Compound & Symmetry & Functional & R at λ = 450 nm [%] & R at λ = 550 nm [%] & R at λ = 633 nm [%] & R at λ = 650 nm [%] \\
\hline
Sn$_{2}$GaPd$_{6}$ & P$\bar{6}$2m & r2SCAN meta-GGA & 55 & 58 & 51 & 50 \\
Zr$_{4}$P$_{3}$S & R$\bar{3}$m & r2SCAN meta-GGA & 39 & 47 & 57 & 60 \\
Ga$_{4}$Pd$_{4}$Ba$_{3}$ & I$\bar{4}$3m & r2SCAN meta-GGA & 46 & 41 & 52 & 55 \\
Zn$_{5}$Mg$_{7}$La & Imm2 & r2SCAN meta-GGA & 72 & 77 & 77 & 77 \\
Zn$_{5}$Cu$_{7}$Ba & Imm2 & r2SCAN meta-GGA & 59 & 69 & 76 & 76 \\
Ag$_{6}$Ca$_{2}$P$_{5}$ & I4/mmm & r2SCAN meta-GGA & 39 & 36 & 34 & 34 \\
La2Ag3Al & Cm & r2SCAN meta-GGA & 50 & 58 & 61 & 61 \\
Hf$_{4}$AgS$_{8}$ & F$\bar{4}$3m & r2SCAN meta-GGA & 39 & 26 & 23 & 23 \\
Zn$_{2}$La & P$\bar{6}$2m & r2SCAN meta-GGA & 65 & 67 & 67 & 66 \\
GaIn$_{6}$Zn & Amm2 & r2SCAN meta-GGA & 90 & 90 & 90 & 90 \\
CaAl3Si & I4mm & r2SCAN meta-GGA & 55 & 61 & 55 & 54 \\
Pd8AuGe2 & Immm & r2SCAN meta-GGA & 56 & 60 & 65 & 65 \\
SnInNi$_{2}$ & Pmmn & r2SCAN meta-GGA & 49 & 52 & 62 & 63 \\
ZnAu$_{3}$La$_{2}$Ge$_{4}$ & P$\bar{4}$m2 & r2SCAN meta-GGA & 55 & 56 & 53 & 53 \\
W$_{5}$Ta$_{6}$Ti & Immm & r2SCAN meta-GGA & 48 & 47 & 51 & 52 \\
NbVAl2 & P4/mmm & r2SCAN meta-GGA & 50 & 56 & 60 & 61 \\
OsNiLuSi$_{2}$ & I$\bar{4}$m2 & r2SCAN meta-GGA & 39 & 55 & 58 & 59 \\
HfIrPdZn & I-4m2 & r2SCAN meta-GGA & 50 & 48 & 54 & 56 \\
Ga$_{2}$AgPt$_{3}$ & P4/mmm & r2SCAN meta-GGA & 51 & 52 & 55 & 56 \\
Mg2ZnAl9 & P4/mmm & r2SCAN meta-GGA & 89 & 88 & 85 & 83 \\
Cu$_{2}$PtSr$_{2}$ & Immm & r2SCAN meta-GGA & 43 & 43 & 47 & 48 \\
Al$_{2}$Pt$_{2}$La & P4/nmm & r2SCAN meta-GGA & 49 & 51 & 61 & 62 \\
Ag$_{2}$IrMg$_{2}$ & I4/mmm & r2SCAN meta-GGA & 50 & 64 & 72 & 73 \\
InTaTiC & P$\bar{6}$m2 & r2SCAN meta-GGA & 49 & 46 & 46 & 47 \\
In$_{3}$Rh$_{4}$Li & I4/mmm & r2SCAN meta-GGA & 53 & 55 & 53 & 53 \\
MgPd2Si & Pnma & r2SCAN meta-GGA & 50 & 53 & 58 & 58 \\
Rh$_{8}$Hf & I4/mmm & r2SCAN meta-GGA & 64 & 70 & 75 & 76 \\
In$_{3}$Hf$_{4}$ & P6/mmm & r2SCAN meta-GGA & 51 & 55 & 50 & 50 \\
Ga$_{3}$Pt$_{4}$HfSr$_{2}$ & P$\bar{4}$m2 & r2SCAN meta-GGA & 46 & 43 & 57 & 59 \\
InRh$_{5}$Mg$_{2}$B$_{2}$ & P4/mbm & r2SCAN meta-GGA & 46 & 52 & 50 & 50 \\
Y2FeB10 & Pbam & r2SCAN meta-GGA & 40 & 39 & 39 & 38 \\
CuRh & R$\bar{3}$m & r2SCAN meta-GGA & 64 & 65 & 74 & 75 \\